Computed values

Q: What does DFT (r2SCAN) give for Sr2PtSi3 [Fmmm]?
A: The calculated band gap is 0.00 eV.

Q: What does r2SCAN+U give for Sr4Fe4O11 [Cmmm]?
A: The energy of formation is -2.29 eV/atom.

Q: What does HSEsol give for RbK2Cu3P2 [R-3m]?
A: The calculated band gap is 2.01 eV.

Task: estimate the DFT-PBE result for La2Rh [Pnma].
Answer: net moment 0.00 μB/atom